| Crystal | Case | Functional | Remark | Log10 of the net rate per site in s⁻¹, ignoring competing reactions (150 °C) | Log10 of the net rate per site in s⁻¹, ignoring competing reactions (250 °C) | Log10 of the net rate per site in s⁻¹, ignoring competing reactions (350 °C) |
|---|---|---|---|---|---|---|
| a-SiO2 with a surface OH coverage of 4.1 per nm² | reaction [C7H17NO2Si]H* + Ru(EtCp)2 → [C7H17NO2Si]Ru(EtCp)* + EtCpH (Ru(EtCp)2 = bis(ethylcyclopentadienyl)ruthenium) at a full inhibitor layer of (3-aminopropyl)triethoxysilane (bound by APTES + H* → SiC7H18NO2* + C2H6O; 1.4 per nm²), at a gas pressure of 10 Pa, in a 1.45 nm² simulation cell | transition-state theory on r²SCAN+rVV10 | not checked against measurements; an unconfirmed saddle; one patch of a glass that a learned potential made; the separated products may be too high; the slab has a lower form; with estimated vibrations | -28.6 | -22.9 | -19.0 |